Simulation summary

At the PBEsol level, neutral antisite Cu on the Co sublattice in CoCuAl₂ in P4/mmm, No. 123 (32-site supercell) (remark: doubtful) shows a total spin moment m_s of the cell of 0.013 Bohr magnetons.

At the PBE level, neutral antisite Co on the Ti sublattice in TiNbCo₄ in F4̄3m, No. 216 (24-site supercell) (remark: doubtful) shows a total spin moment m_s of the cell of 7.903 Bohr magnetons.

At the PBEsol level, a substitutional B impurity at the Si site (site 1 of 3) in ordered Sn₁.₅Si₁.₅N₄ in Pm, No. 6 (on 1 of 6 sublattice sites) shows a total spin moment m_s of the cell of 1 Bohr magnetons and a highest spin magnetic moment among all atomic sites of 0.147 Bohr magnetons.

At the PBE level, a neutral Sn-site vacancy in CdSnO₃ (cadmium metastannate) in C2/m, No. 12 (30-site supercell) shows a total spin moment m_s of the cell of 4.001 Bohr magnetons and a highest spin magnetic moment among all atomic sites of 0.706 Bohr magnetons.

According to r2SCAN, P substituting for S (site 2 of 3) in CdZn5S3Se3 in P3m1 (1 in 9) (remark: doubtful: the moment doesn't fit the electron count, so bands are partly filled on this k-mesh) has a total spin moment m_s of the cell of 0.557 Bohr magnetons and a highest spin magnetic moment among all atomic sites of 0.078 Bohr magnetons.

At the HSE03 level, a substitutional Sb impurity at the Mo site (site 2 of 2) in WMoS₂Se₂ in Pm, No. 6 (on 1 of 4 sublattice sites) (remark: doubtful) shows a total spin moment m_s of the cell of 0.992 Bohr magnetons.

At the r2SCAN level, a neutral Si-site vacancy (site 2 of 3) in Sn₂GeSi₃N₈ in Pm, No. 6 (28-site supercell) (remark: doubtful) shows a total spin moment m_s of the cell of 2.001 Bohr magnetons and a highest spin magnetic moment among all atomic sites of 0.594 Bohr magnetons.

At the PW91 level, a substitutional Sb impurity at the Ti site (site 2 of 2) in HfZrTi₂O₈ in Pm, No. 6 (on 1 of 4 sublattice sites) shows a total spin moment m_s of the cell of 0.999 Bohr magnetons and a highest spin magnetic moment among all atomic sites of 0.229 Bohr magnetons.

According to PBEsol, a substitutional Zn impurity at the Cu site in Ba₂CuO₂Cl in R3̄m, No. 166 (on 1 of 4 sublattice sites) has a total spin moment m_s of the cell of 1.001 Bohr magnetons and a highest spin magnetic moment among all atomic sites of 0.085 Bohr magnetons.

According to PBE+D3(BJ), a substitutional Sb impurity at the Te site in WMoS₃Te in P3m1, No. 156 (on 1 of 4 sublattice sites) (remark: doubtful: the moment doesn't fit the electron count, so bands are partly filled on this k-mesh) has a total spin moment m_s of the cell of 0.618 Bohr magnetons and a highest spin magnetic moment among all atomic sites of 0.083 Bohr magnetons.

At the r2SCAN level, a substitutional Bi impurity at the Ti site in ilmenite-type zinc metatitanate in R3̄, No. 148 (on 1 of 8 sublattice sites) shows a total spin moment m_s of the cell of 1 Bohr magnetons and a highest spin magnetic moment among all atomic sites of 0.155 Bohr magnetons.

At the PBEsol level, a neutral Al-site vacancy (next to 4 As) in GaAl₃PAs₃ in Pm, No. 6 (32-site supercell) (remark: doubtful) shows a total spin moment m_s of the cell of 0.240 Bohr magnetons and a highest spin magnetic moment among all atomic sites of 0.044 Bohr magnetons.

At the r2SCAN level, P substituting for Se in Cd6S5Se in P3m1 (1 in 4) (remark: doubtful: the moment doesn't fit the electron count, so bands are partly filled on this k-mesh) shows a total spin moment m_s of the cell of 0.778 Bohr magnetons and a highest spin magnetic moment among all atomic sites of 0.240 Bohr magnetons.

At the PBEsol level, Cd substituting for Al in CuZn2AlSe4 in I-42m (1 in 4) (remark: doubtful) shows a total spin moment m_s of the cell of 0.150 Bohr magnetons and a highest spin magnetic moment among all atomic sites of 0.027 Bohr magnetons.

According to PBE, a neutral Sc-site vacancy in ScIn₂AlN₄ in C2/m, No. 12 (32-site supercell) (remark: doubtful: the moment doesn't fit the electron count, so bands are partly filled on this k-mesh) has a total spin moment m_s of the cell of 2.22 Bohr magnetons and a highest spin magnetic moment among all atomic sites of 0.209 Bohr magnetons.

According to HSE06, a substitutional Li impurity at the Cd site in Ni₂CdO₄ in I4₁/a, No. 88 (on 1 of 4 sublattice sites) has a total spin moment m_s of the cell of 7 Bohr magnetons and a highest spin magnetic moment among all atomic sites of 0.879 Bohr magnetons.